Calculated properties

According to r2SCAN+SOC, neutral Ag_Cu in Ag4Cu [I4/mmm, tetragonal] (supercell size: 25 atoms) has a near-Fermi-level density of states (DOS, window half-width ≈ 0.4 eV) of 0.249 states/eV per atom.
At the r2SCAN+D3(BJ) level, Ga_Si in SiSSe [C2/m, monoclinic] (substitution level 1/12) (remark: doubtful: the moment doesn't fit the electron count, so bands are partly filled on this k-mesh) shows a net spin magnetisation per cell of 0.673 μ_B and a largest single-site spin moment (m_max) of 0.089 μ_B.
At the SevenNet-0 (machine-learned potential) level, La2CuNiRu2Ge4 [C222] shows a compression modulus of 106 GPa.
According to GGA-PBEsol, Ba4AsP [P4/mmm, tetragonal] has a frequency of the lowest Γ-point optical mode (negative values denote imaginary frequencies) of 40.11 1/cm.
At the r²SCAN level, AgCuAuI4 [C2, monoclinic] shows a mean atomic volume of 33.5 Å³ per atom.
According to HSE, a neutral P vacancy in CsKCd2P2 [P-3m1] (24-atom cell, from the pure elements) (remark: doubtful: it includes the strain energy of another functional's geometry) has a defect formation energy of 2.48 eV.
According to GGA-PBEsol, NiPt [P3m1, trigonal] has a mean atomic volume of 13.0 Å³ per atom.
According to r2SCAN+rVV10, a (110)-oriented Ti2WNi surface [P4/mmm, tetragonal] (6.6 Å thick) has a near-Fermi-level density of states (DOS, window half-width ≈ 0.2 eV) of 1.337 states/eV per atom.
At the MACE-MPA-0 (machine-learned potential) level, Cu_Zn in MgHgZn2Se4 [I-42m, tetragonal] (substitution level 1/8) shows an energy of substitution of 1.17 eV.
At the r²SCAN level, MgAu2Sn [P4/mmm, tetragonal] shows a near-Fermi-level density of states (DOS, window half-width ≈ 0.4 eV) of 0.311 states/eV per atom.
At the HSE level, a (100)-oriented LiSrBi surface [Pnma, orthorhombic] (16.2 Å thick) shows an average nearest-neighbor distance of 3.004 Å, a separation of the film's two opposite outermost atomic planes of 18.44 Å and a closest atom–atom distance of 2.732 Å.
According to Stillinger-Weber (force field), Zn4Hg4TeSSe6 [Pm] has a Hill shear modulus of 23.99 GPa, a VRH-averaged elastic modulus E of 63.79 GPa, a Γ-point frequency of the computational cell's topmost phonon branch of 396.6 1/cm, an energy relative to the composition-weighted average of Zn2Hg2SSe3 and Zn2Hg2TeSe3 in their R3m forms of 2.164 meV atom⁻¹, a νH of 0.329 and a vL (polycrystal) of 3.699 km/s.